First-principles data

crystal  case  theory  remark  result
Si32P4O74 model of phosphosilicate glass with one phosphorus atom per eight silicon atoms  reaction P-O + HF → P-F + H-O of one molecule with one P-O bond, at one 1.56 Å bond picked as typical, with the attacked P bonded to 4 O, and the leaving O to 1 P and 1 Si at an angle of 143° to the bond, in the product  r2SCAN+rVV10  the glass is a bond-switching model  Bader charge on P at the site of attack 3.79 e; Bader charge of the leaving oxygen -1.46 e; q_Bader(F of the molecule) -0.81 e; net Bader charge on the transferring H 0.65 e
borophosphosilicate glass (BPSG) with 3 B and 2 P atoms per 14 Si atoms (Si28B6P4O75 cell)  reaction P=O + H2O → P(OH)-OH of one molecule with one P=O bond, at one 1.45 Å bond picked as typical, with the attacked P bonded to O at 1.45, O at 1.57, O at 1.57 and O at 1.58 Å, and the double bond's O to P at 1.45 Å, the 1st of 2 such, at the transition state  r2SCAN+rVV10  the glass is a bond-switching model  Bader charge on P at the site of attack 3.72 e; partial charge on the double bond's oxygen from Bader analysis -1.42 e; q_Bader(O of the molecule) -1.34 e; net Bader charge on the transferring H 0.64 e